When Ba2TcS4 [I4/mmm] is calculated with DFT (r2SCAN), the density of states within about 0.2 eV of the Fermi level is 0.433 states/eV per atom.
We ran r²SCAN+rVV10 on wolfram [Fd-3m, cubic] ((001)-plane biaxial strain: +2.25%) and found that its density of states within about 0.2 eV of the Fermi level is 1.170 states/eV per atom.
We ran HSEsol on AuNiP [P4/nmm, tetragonal] (cell parameters taken from RhNiP) and found that its density of states within about 0.2 eV of the Fermi level is 0.407 states/eV per atom.
We ran hybrid DFT (HSE06) on Al₄Co₃Pt [P4/mmm, tetragonal] (under uniaxial strain of +1.5% in the [110] direction) and found that its density of states within about 0.2 eV of the Fermi level is 0.135 states/eV per atom.
We ran r²SCAN+SOC on Au₂BRh₄Sc₂ [I4/mmm, tetragonal] and found that its density of states within about 0.2 eV of the Fermi level is 0.436 states/eV per atom.
When Ti3Fe2Co [Cm] (on the lattice of Mn3Fe2Co) is calculated with DFT-PBEsol, the density of states within about 0.2 eV of the Fermi level is 0.979 states/eV per atom, the spin polarisation near the Fermi level is 10.82 % and the largest spin moment on one atom is 0.867 μB.
We ran vdW-DF-cx on Ta5C3P2 [R-3m] and found that its density of states within about 0.2 eV of the Fermi level is 0.276 states/eV per atom.
When AuBiInNi₃ [P-6m2, hexagonal] is calculated with HISS+SOC, the density of states within about 0.2 eV of the Fermi level is 0.306 states/eV per atom.
We ran rMS-RPBEl on Fe₃Ge₂Zn [P6/mmm, hexagonal] and found that its density of states within about 0.2 eV of the Fermi level is 0.463 states/eV per atom, its spin polarisation near the Fermi level is -34.16 % and its largest spin moment on one atom is 1.808 μB.
We ran vdW-DF3-opt1 on AsCu₃S₂Se₂ [Fmm2, orthorhombic] ((100)-plane biaxial strain: +2.4%) and found that its density of states within about 0.2 eV of the Fermi level is 0.304 states/eV per atom.
We ran DFT-PBEsol on L12 NbRu₃ [Pm-3m, cubic] (uniaxial strain ∥ [110]: +2.4%, transverse dimensions constant) and found that its density of states within about 0.2 eV of the Fermi level is 1.154 states/eV per atom, its mean Fermi velocity is 4.627 10⁵ m/s and its uniaxial stress, positive in tension is 10.86 GPa.
We ran hybrid DFT (HSE06) on yttrium disilicide [P6/mmm, hexagonal] (applied [1-100]–[11-20] shear of +1.12%) and found that its density of states within about 0.2 eV of the Fermi level is 0.544 states/eV per atom and its mean Fermi velocity is 7.351 10⁵ m/s.
We ran rMS-RPBEl on As₂Cu₂PbSr [P-3m1, trigonal] (cell parameters taken from SrCaCu₂As₂) and found that its density of states within about 0.2 eV of the Fermi level is 0.168 states/eV per atom.
When AgBiCu [I4/mmm, tetragonal] (uniaxial strain ∥ [100]: +2.4%, transverse dimensions constant) is calculated with TPSS, the density of states within about 0.2 eV of the Fermi level is 0.456 states/eV per atom.
When AuTa₆V₂ [Immm, orthorhombic] is calculated with r²SCAN+SOC, the density of states within about 0.2 eV of the Fermi level is 0.865 states/eV per atom.
We ran HSE03 on Ti6Y2N [P-3m1] (on the lattice of Ti6In2N) (remark: doubtful: the average over energy may be far from the value at the Fermi level itself, and can even change the other way) and found that its density of states within about 0.2 eV of the Fermi level is 0.734 states/eV per atom.
We ran DFT (LDA) on Cu₂FeGa₃ [P4/mmm, tetragonal] and found that its density of states within about 0.2 eV of the Fermi level is 0.259 states/eV per atom.
When O₄TaTi [I-4m2, tetragonal] ((001)-plane biaxial strain: +1.6%) is calculated with DFT (LDA), the density of states within about 0.2 eV of the Fermi level is 0.754 states/eV per atom, the spin polarisation near the Fermi level is 77.88 % and the largest spin moment on one atom is 0.513 μB.
We ran PBEsol+SOC on Au₄Ge [P4/nbm, tetragonal] and found that its density of states within about 0.2 eV of the Fermi level is 0.256 states/eV per atom.
We ran DFT (r2SCAN) on tantalum(IV) carbide [Cmcm, orthorhombic] and found that its density of states within about 0.2 eV of the Fermi level is 0.254 states/eV per atom and its mean Fermi velocity is 7.625 10⁵ m/s.
We ran DFT (LDA) on Ga₂SSe₂ [R3m, rhombohedral] and found that its density of states within about 0.2 eV of the Fermi level is 0.253 states/eV per atom.
When cubic BaO₃V (under uniaxial strain of +3% in the [111] direction) is calculated with DFT (LDA), the density of states within about 0.2 eV of the Fermi level is 0.347 states/eV per atom.
We ran DFT-PBEsol on Co₆NiPt [C2/m, monoclinic] (uniaxial strain ∥ [100]: +2.4%, transverse dimensions constant) and found that its density of states within about 0.2 eV of the Fermi level is 1.099 states/eV per atom, its spin polarisation near the Fermi level is -71.10 %, its largest spin moment on one atom is 1.762 μB, its energy relative to the unstrained cell is 7.506 meV/atom and its uniaxial stress, positive in tension is 8.579 GPa.
We ran DFT (r2SCAN) on triiron aluminide [I4/mmm, tetragonal] ((001)-plane biaxial strain: -2%) and found that its density of states within about 0.2 eV of the Fermi level is 0.725 states/eV per atom, its spin polarisation near the Fermi level is -44.16 % and its largest spin moment on one atom is 2.565 μB. Experimentally, unstrained Fe3Al (D03, Fm-3m) has an ordered moment of 2.14 μB (for Fe, the other Fe site, not Fe1).